Simulation summary

compound, space group, system, method, result, expt.
monoclinic Cu2Nb2O11Ta2, #15, -, r2SCAN+U, formation enthalpy -2.63 eV per atom, -
tetragonal AlN4TaZn2, #82, "temperature: 500, grain: 100", Boltzmann equation in r2SCAN, "directionally averaged lattice thermal conductivity κL at 500 K from the r2SCAN phonon BTE 24.47 W m-1 K-1; lattice contribution to the thermal conductivity along the least conducting axis at 500 K, calculated by solving the BTE with the r²SCAN functional 24.21 W m-1 K-1; κL anisotropy (max/min) at 500 K from the r²SCAN phonon BTE 1.03; mean relative phonon linewidth at 500 K (BTE, r2SCAN) 1.71 %; Wigner coherence term as a fraction of the total lattice thermal conductivity at 500 K (r2SCAN, Boltzmann transport) 0.81 %; direction-averaged κL (r2SCAN, phonon BTE, 500 K, grain size 100 nm) 10.36 W m-1 K-1", -
tetragonal GaPb5Y2, #123, -, DFT-r2SCAN, calculated density 9.79 g cm⁻³; energy relative to competing phases 66 meV per atom; cohesive energy Ec 3.51 eV per atom; DOS at the Fermi level 0.49 per eV per atom, -
rhombohedral BeLiP, #160, "bands: hse06, direction: fastest, kelvin: 300, field: 100, length: 50", ensemble Monte Carlo (on r2SCAN's valleys corrected by HSE06), electron mobility parallel to the electric field (Monte Carlo) 330 cm² V⁻¹ s⁻¹, -
hexagonal As3NNb4, #194, (20-23)-oriented surface, DFT-r2SCAN, surface formation energy 1.86 J/m², -
LiMg3Pd3GeSb2, Imm2, -, r2SCAN+rVV10, calculated band gap Eg 0.00 eV, -
Li3Ti8Co3Ni6Sn8, R3m, "temperature: 600, bands: hse06, doping: 21", "Boltzmann transport at a constant relaxation time (r2SCAN's bands fitted to HSE06's, with spin-orbit coupling)", "p-type Seebeck coefficient S (CRTA, p = 10²¹ cm⁻³, T = 600 K) 135 uV/K; conductivity mass for p-type doping of 10²¹ cm⁻³ at 600 K 4.67 m₀; Fermi surface complexity factor at a hole concentration of 10²¹ cm⁻³ and 600 K 0.4; maximum p-type power factor at 600 K (τ = 10 fs) 13.1 μW/(cm K²); peak thermoelectric power factor (PF) for holes along the most favourable axis at 600 K with a constant relaxation time of 10 fs 13.1 μW/(cm K²); p-type PF_best/PF_worst at 600 K and the optimal doping for the best axis 1.0", -
triclinic HgO8SmW2, #2, -, r2SCAN+rVV10, formation enthalpy -2.46 eV per atom, -
monoclinic AuLaO4Pd, #15, -, DFT-r2SCAN, calculated density 8.86 g cm⁻³; energy relative to competing phases -31 meV per atom, -
beta-molybdenum digermanide, -, spin-orbit: if heavy, "phonons alone in r2SCAN, at 300 K", "phonon-limited electrical resistivity at 300 K 27.12 μΩ cm; electron MFP at 300 K (r²SCAN, incl. SOC correction if any) 22.6 nm", MoGe2 (phase not stated): resistivity = 153 μΩ cm
triclinic CrO8Ti2V2, #1, -, r2SCAN+U, calculated minimum vertical gap between the valence and conduction bands 0.58 eV, -
monoclinic IrNbO6Rb, #8, temperature: 300, DFT-r2SCAN, "four-phonon scattering fraction for heat-carrying modes at 300 K from the Boltzmann transport equation with r2SCAN 14.6 %; Λ50 at 300 K (phonon BTE, r2SCAN) 3.8 nm", -